Simulation summary

Task: estimate the r²SCAN result for Zn₅YBa₄ (space group P4/mmm).
Answer: mean Bader atomic volume of barium 30.6 Å3, mean Bader atomic volume of yttrium 19.3 Å3 and mean Bader atomic volume of zinc 33.7 Å3

Task: estimate the r2SCAN+rVV10 result for Bi₃Sb (space group R3m).
Answer: mean Bader atomic volume of bismuth 34.4 Å3 and mean Bader atomic volume of antimony 34.2 Å3

Q: What does r2SCAN+rVV10 give for BiYSr (space group I4/mmm)?
A: The mean Bader atomic volume of strontium is 22.9 Å3, the mean Bader atomic volume of yttrium is 26.0 Å3 and the mean Bader atomic volume of bismuth is 54.8 Å3.

Task: estimate the r²SCAN result for Mn₅NbTi₄ (space group P4/mmm).
Answer: mean Bader atomic volume of titanium 10.6 Å3, mean Bader atomic volume of niobium 14.3 Å3 and mean Bader atomic volume of manganese 16.6 Å3

Q: What does r²SCAN give for Al₃Ta₂Y₄C₃ (space group C2/c)?
A: The mean Bader atomic volume of yttrium is 15.5 Å3, the mean Bader atomic volume of tantalum is 16.4 Å3, the mean Bader atomic volume of aluminum is 26.6 Å3 and the mean Bader atomic volume of carbon is 15.9 Å3.

Task: estimate the r²SCAN result for HgCaRb₂F₆ (space group Fm-3m).
Answer: mean Bader atomic volume of rubidium 26.8 Å3, mean Bader atomic volume of calcium 11.2 Å3, mean Bader atomic volume of mercury 17.5 Å3 and mean Bader atomic volume of fluorine 16.6 Å3

Task: estimate the r²SCAN result for Mg₂₃Y₆Sb (space group Fm-3m).
Answer: mean Bader atomic volume of yttrium 21.7 Å3, mean Bader atomic volume of magnesium 24.6 Å3 and mean Bader atomic volume of antimony 43.2 Å3

Q: What does r²SCAN give for IrPS (space group P2₁3)?
A: The mean Bader atomic volume of iridium is 16.2 Å3, the mean Bader atomic volume of phosphorus is 13.4 Å3 and the mean Bader atomic volume of sulfur is 15.9 Å3.

Q: What does r²SCAN give for Ga₃MoMg₂ (space group Cmcm)?
A: The mean Bader atomic volume of magnesium is 6.8 Å3, the mean Bader atomic volume of molybdenum is 24.7 Å3 and the mean Bader atomic volume of gallium is 22.2 Å3.

Task: estimate the r²SCAN result for Ba7Pt(BO3)6 (space group R-3).
Answer: mean Bader atomic volume of barium 24.0 Å3, mean Bader atomic volume of platinum 13.3 Å3, mean Bader atomic volume of boron 1.7 Å3 and mean Bader atomic volume of oxygen 15.5 Å3

Q: What does r²SCAN give for WMgCa₂O₆ (space group C2/m)?
A: The mean Bader atomic volume of calcium is 11.8 Å3, the mean Bader atomic volume of magnesium is 4.4 Å3, the mean Bader atomic volume of tungsten is 8.4 Å3 and the mean Bader atomic volume of oxygen is 13.3 Å3.

Task: estimate the r²SCAN result for Zn₃PtRh₂ (space group P4/mmm).
Answer: mean Bader atomic volume of rhodium 16.1 Å3, mean Bader atomic volume of platinum 18.2 Å3 and mean Bader atomic volume of zinc 10.2 Å3